Calculated properties

[DFT-r2SCAN] BaCo2Ge2 (I4/mmm), (001) surface plane, a half-occupied layer of Ba termination above Ge: vacuum work function = 1.32 eV
[DFT-r2SCAN] La9Ru4In5 (I4/mmm), (110) surface plane, 4 La termination above 2 Ru: vacuum work function = 2.42 eV
[DFT-r2SCAN] Sc2SbSe (Pmmn), (001) surface, ending in Se over 2 Sc: vacuum work function = 3.65 eV
[DFT-r2SCAN] V7Al45 (C2/m), (20-1) surface plane, Al termination above 4 Al: vacuum work function = 4.37 eV